Compound & Case & Method & Remark & Result \\
\hline
non-crystalline In–Ga–Zn oxide with [In]:[Ga]:[Zn] = 10:1:1 & O atom (bonded to 4 In; 2.87 Å from the defect) at an O vacancy holding two H (charge 0; as two H on metals; the missing O was bonded to 3 In; nearest metals In at 1.7 Å, In at 2.3 Å, In at 2.3 Å, In at 3.1 Å and In at 3.6 Å) & r2SCAN & such values missed their lab check; a learned potential made the glass & ¹⁷O QCC (C_Q) 2.35 MHz; quadrupole asymmetry parameter η 0.81 \\
unsupported (110) nanosheet comprising 6 cationic layers of t-Hf$_{0.5}$Zr$_{0.5}$O$_2$ (P42/nmc) & indexed with a = 3.6 Å, b = 3.6 Å, c = 5.2 Å, alternating Hf/Zr layers, coverage of 1 NH$_3$ per 26 Å² surface cell on each side & r²SCAN+rVV10 & not checked against measurements; it may have no barrier to the lower form; only metastable & magnitude of the in-plane cation–anion polar displacement at the film center 0.036 angstrom; absolute out-of-plane polar displacement of the cations with respect to the anions at mid-film 0.000 angstrom \\